First-principles data

According to r²SCAN+rVV10, Pnma PtSi(101) on Ia-3 Lu2O3(110) (remark: this method failed a lab check: work of separation) has a work of separation of 1.38 J/m².